Task: estimate the DFT-r2SCAN result for neutral V_{Al} (next to 1 As and 3 P) in InAl3P3As (space group C2) (48-atom cell, μ_i = μ_i(pure element)).
Answer: E_form 3.9 eV

Task: estimate the AM05 result for Pt substituting for Cu in CaCu2Si (space group P63/mmc) (1 in 16).
Answer: D(E) averaged from about 0.4 eV below to about 0.4 eV above E_F 0.364 states/eV per atom

Q: What does DFT-HSE06 give for the (100) NiCu surface (space group Pnma) (7.0 Å thin film)?
A: The D(E) averaged from about 0.2 eV below to about 0.2 eV above E_F is 0.238 states/eV per atom, the spin polarization around the Fermi energy is 5.07 % and the largest local magnetic moment (spin contribution) is 0.972 μB.

Task: estimate the DFT-r2SCAN result for the (010) Fe2C surface (space group Pbcm) (9.7 Å thin film).
Answer: average nearest-neighbour interatomic distance 1.918 Å, slab thickness between the outermost nuclei 9.195 Å and shortest interatomic distance 1.821 Å